Compound, Space group, System, Functional, Remark, Result
(11-20) Pt₂CuZn surface, No. 166, slab thickness = 8.3 Å, r2SCAN, -, average nearest-neighbor distance 2.561 Å; height difference between the highest and lowest nuclei in the film 7.194 Å; shortest interatomic contact 2.501 Å
(100) ordered CdS₀.₆Te₀.₄ surface, No. 44, slab thickness = 8.6 Å, HSE06, -, average nearest-neighbor distance 2.554 Å; height difference between the highest and lowest nuclei in the film 7.469 Å; shortest interatomic contact 2.475 Å
(110) MnRhTe surface, No. 216, slab thickness = 4.3 Å, PBEsol, -, average nearest-neighbor distance 2.451 Å; height difference between the highest and lowest nuclei in the film 2.631 Å; shortest interatomic contact 2.372 Å
Ti3TaMn2, -, "(101) film, about 11 Å thick (on the ordered crystal's own axes), with Cr for the outermost Mn", PBEsol, -, average nearest-neighbor distance 2.508 Å; thickness d from the bottommost to the topmost atom 10.41 Å; nearest-neighbor distance between a substituted site and the rest of the film 2.474 Å
ordered W₀.₅Mo₀.₅, -, "(100)-oriented film, thickness ≈ 8 Å, Ta substituted for the outermost Mo", PBEsol, -, average nearest-neighbor distance 2.657 Å; thickness d from the bottommost to the topmost atom 6.292 Å; nearest-neighbor distance between a substituted site and the rest of the film 2.680 Å
(10-10) Sr₆ZnBi₂ surface, No. 189, slab thickness = 15.3 Å, PBEsol, -, average nearest-neighbor distance 3.357 Å; height difference between the highest and lowest nuclei in the film 13.70 Å; shortest interatomic contact 3.271 Å
(11-20) MgCd₃SeTe₃ surface, No. 156, slab thickness = 11.3 Å, HSE06, -, average nearest-neighbor distance 2.719 Å; height difference between the highest and lowest nuclei in the film 9.690 Å; shortest interatomic contact 2.569 Å
(101) TaPt surface, No. 123, slab thickness = 4.6 Å, r2SCAN, -, average nearest-neighbor distance 2.681 Å; height difference between the highest and lowest nuclei in the film 2.723 Å; shortest interatomic contact 2.681 Å
(11-20) La₂CoNiO₆ surface, No. 148, slab thickness = 5.4 Å, r2SCAN, -, average nearest-neighbor distance 1.954 Å; height difference between the highest and lowest nuclei in the film 4.763 Å; shortest interatomic contact 1.763 Å
LaSc5Zn4, P4/mmm, "(110) surface, 4.7 Å film", r2SCAN, -, average nearest-neighbor distance 2.807 Å; height difference between the highest and lowest nuclei in the film 2.460 Å; shortest interatomic contact 2.730 Å
Ti2CoZn, P4/mmm, "(110) surface, 4.2 Å film", r2SCAN, -, average nearest-neighbor distance 2.416 Å; height difference between the highest and lowest nuclei in the film 2.184 Å; shortest interatomic contact 2.322 Å
(101) ordered Zr₂Ge₀.₅Si₀.₅ surface, No. 124, slab thickness = 8.3 Å, r2SCAN, -, average nearest-neighbor distance 2.771 Å; height difference between the highest and lowest nuclei in the film 6.752 Å; shortest interatomic contact 2.664 Å
(100) Ti₅IrGa₂ surface, No. 139, slab thickness = 11.3 Å, r2SCAN, -, average nearest-neighbor distance 2.651 Å; height difference between the highest and lowest nuclei in the film 9.731 Å; shortest interatomic contact 2.495 Å
Cu3Sn, -, "(001) film, about 10 Å thick, with Ti for the outermost Sn", PBEsol, -, average nearest-neighbor distance 2.521 Å; thickness d from the bottommost to the topmost atom 7.582 Å; nearest-neighbor distance between a substituted site and the rest of the film 2.548 Å
MgNiN, P4/mmm, "(110) surface, 8.8 Å film", PBEsol, -, average nearest-neighbor distance 1.905 Å; height difference between the highest and lowest nuclei in the film 6.795 Å; shortest interatomic contact 1.770 Å
(001) UMn₄P₂ surface, No. 136, slab thickness = 3.6 Å, PBEsol, doubtful, average nearest-neighbor distance 2.287 Å; height difference between the highest and lowest nuclei in the film 2.621 Å; shortest interatomic contact 2.237 Å
(100) ordered AlAs₀.₂Sb₀.₈ surface, No. 44, slab thickness = 8.6 Å, HSE06, -, average nearest-neighbor distance 2.571 Å; height difference between the highest and lowest nuclei in the film 7.102 Å; shortest interatomic contact 2.427 Å
Ti₄Fe₂As₃, -, "(010)-oriented film, ~11 Å slab cut parallel to {10-10} of the hexagonal parent structure, with Zr occupying the outermost Ti sites", PBEsol, -, average nearest-neighbor distance 2.477 Å; thickness d from the bottommost to the topmost atom 10.21 Å; nearest-neighbor distance between a substituted site and the rest of the film 2.776 Å
(111) vacancy-ordered double perovskite Cs₂SnBr₆ surface, -, slab thickness = 18.7 Å, r2SCAN, -, average nearest-neighbor distance 2.897 Å; height difference between the highest and lowest nuclei in the film 15.72 Å; shortest interatomic contact 2.622 Å
CePd₂Si₂, -, "(100)-oriented film, thickness ≈ 8 Å, Sr substituted for the outermost Ce", PBEsol, -, average nearest-neighbor distance 2.528 Å; thickness d from the bottommost to the topmost atom 6.550 Å; nearest-neighbor distance between a substituted site and the rest of the film 3.287 Å
(110) Mn₂FePdNi₂ surface, No. 99, slab thickness = 7.7 Å, r2SCAN, -, average nearest-neighbor distance 2.467 Å; height difference between the highest and lowest nuclei in the film 6.292 Å; shortest interatomic contact 2.372 Å
TiMo₂S₅Se, No. 8, "ultrathin sheet, 1L", r2SCAN+D3(BJ), -, average nearest-neighbor distance 2.408 Å; thickness d from the bottommost to the topmost atom 3.275 Å; a-axis length 3.237 Å; lattice parameter b 16.91 Å
(001) ordered W₀.₈Mo₀.₂Si₂ surface, No. 12, slab thickness = 14.8 Å, r2SCAN, -, average nearest-neighbor distance 2.567 Å; height difference between the highest and lowest nuclei in the film 13.64 Å; shortest interatomic contact 2.525 Å
Ta₂NiS₄, No. 164, "ultrathin sheet, 1L", rVV10, -, average nearest-neighbor distance 2.466 Å; thickness d from the bottommost to the topmost atom 9.121 Å; a-axis length 3.389 Å
Pt3S2Te2Se2, -, sheet, r2SCAN, -, average nearest-neighbor distance 2.475 Å; thickness d from the bottommost to the topmost atom 3.302 Å; a-axis length 3.725 Å; lattice parameter b 19.29 Å; Se–neighbour distance averaged over the 3 closest atoms 2.530 Å; Te–neighbour distance averaged over the 3 closest atoms 2.658 Å
TiBi₂, -, "(101)-oriented film, thickness ≈ 9 Å, Pb substituted for the outermost Bi", PBEsol, -, average nearest-neighbor distance 2.813 Å; thickness d from the bottommost to the topmost atom 7.316 Å; nearest-neighbor distance between a substituted site and the rest of the film 2.912 Å
Ga3Al2SbN3As3, P31m, "(10-10) surface, 10.3 Å film", r2SCAN, -, average nearest-neighbor distance 2.080 Å; height difference between the highest and lowest nuclei in the film 10.55 Å; shortest interatomic contact 1.816 Å
Zr3Cr2N5, C2/m, "(100) surface, 8.8 Å film", PBEsol, -, average nearest-neighbor distance 2.057 Å; height difference between the highest and lowest nuclei in the film 7.685 Å; shortest interatomic contact 1.960 Å
(100) IrF₄ surface, No. 43, slab thickness = 7.0 Å, PBEsol, -, average nearest-neighbor distance 1.865 Å; height difference between the highest and lowest nuclei in the film 8.939 Å; shortest interatomic contact 1.831 Å
(001) Ta₄WC₅ surface, No. 139, slab thickness = 11.0 Å, r2SCAN, -, average nearest-neighbor distance 2.156 Å; height difference between the highest and lowest nuclei in the film 8.973 Å; shortest interatomic contact 2.089 Å
PtV₂Te₆, No. 12, "ultrathin sheet, 2 monolayers", r2SCAN+D3(BJ), -, average nearest-neighbor distance 2.666 Å; thickness d from the bottommost to the topmost atom 9.856 Å; average layer spacing d_avg 6.109 Å
Y2Pt4InAl, -, "(10-10) film, about 8 Å thick, with Co for the outermost Pt", PBEsol, -, average nearest-neighbor distance 2.459 Å; thickness d from the bottommost to the topmost atom 5.771 Å; nearest-neighbor distance between a substituted site and the rest of the film 2.425 Å